Simulation summary

| Compound | Case | Method | Remark | Apparent activation energy relative to the gas-phase reactant [eV] |
|---|---|---|---|---|
| reaction N2H4* → 2 NH2* on Ru(0001) precovered with 1.9 (EtCp) per nm² | 1.59 nm² cell | optB88-vdW//rev-vdW-DF2 | the same calculation in rev-vdW-DF2 missed its lab check on clean surfaces' barriers; any barrier to entering the layer is left out | -0.85 |
| the reaction SiH2F2* → SiH2F* + F* on Si-terminated C49-TiSi2(021) (axes a < c < b) | - | RPBE//rev-vdW-DF2 | - | 1.13 |
| reaction AlH3(N(CH3)3)* → AlH2(N(CH3)3)* + H* on Al-terminated θ-CuAl2(001) precovered with 8.2 Cl per nm² | 1.46 nm² cell | r2SCAN+rVV10//rev-vdW-DF2 | the same calculation in rev-vdW-DF2 missed its lab check on clean surfaces' barriers; the saddle has no imaginary mode on a rigid slab; the surface itself rearranges; the layer rearranges into a higher form than its reference, and a lower one may exist; any barrier to entering the layer is left out | -1.60 |
| reaction Mo(CH2CHCH2)Cp(CO)2* → Mo(CH2CHCH2)(CO)2* + (Cp)* on Mo(110) precovered with 2.9 CH2CHCH2 per nm² | 1.75 nm² cell | rev-vdW-DF2 | this method missed its lab check on clean surfaces' barriers; the layer rearranges into a higher form than its reference, and a lower one may exist; the search may have missed a lower arrangement of the layer; a lower path may have been missed; only an estimate, as no saddle converged; DFT didn't follow the whole path | 0.52 |
| splitting of Ni(CO)4* into Ni(CO)3* + CO* on the mixed aluminum/nickel-terminated NiAl(110) surface | - | RPBE//rev-vdW-DF2 | - | 0.91 |
| AlH2(Me-amd)* → AlH2* + Me-amd* over Ir(111) | Me-amd: N,N'-dimethylacetamidinate | rev-vdW-DF2 | this method missed its lab check | -3.51 |
| RhCl(PF3)2* → RhCl(PF3)* + PF3* on Rh(111) precovered with 10.2 Si atoms/nm² | 1.57 nm² cell | r2SCAN+rVV10//rev-vdW-DF2 | the same calculation in rev-vdW-DF2 missed its lab check on clean surfaces' barriers; the surface itself rearranges; only an estimate, as no saddle converged; the slab's lower magnetic state isn't used | -3.68 |
| decomposition of chemisorbed or physisorbed AlHCl2 to surface-bound AlCl2 and H on Al/Ir-terminated IrAl(110) | - | r2SCAN+rVV10//rev-vdW-DF2 | the same calculation in rev-vdW-DF2 missed its lab check | -3.23 |
| iodine loss from adsorbed SiF3I (SiF3I* → SiF3* + I*) on the Ni/Si-terminated NiSi(010) slab with bulk axes b < a < c | - | RPBE//rev-vdW-DF2 | - | 0.64 |
| splitting of surface-bound Si2Cl6 into adsorbed SiCl2SiCl3 and one chlorine adatom on the silicon-terminated (112) face of tetragonal MoSi2 precovered with 9.7 oxygen atoms per square nanometer | 1.24 nm² cell | r2SCAN+rVV10//rev-vdW-DF2 | the same calculation in rev-vdW-DF2 missed its lab check on clean surfaces' barriers; the layer has a lower arrangement that the search missed; the surface itself rearranges; counts from the reactant's rearranged layer; the search may have missed a lower arrangement of the layer; may include a further rebuilding of the surface; the barrier may be too low, as DFT didn't follow the whole path | 0.50 |
| dissociation of adsorbed Si2H6 into SiH3SiH2* and H* on Si-terminated t-WSi2(112) (tetragonal) | - | RPBE//rev-vdW-DF2 | - | 0.61 |
| the reaction Ti(N(CH3)2)3(Cp)* → Ti(cyclo[CCHCHCHCH])(N(CH3)2)3* + H* on N/Ti-terminated TiN(100) | - | RPBE//rev-vdW-DF2 | - | 2.74 |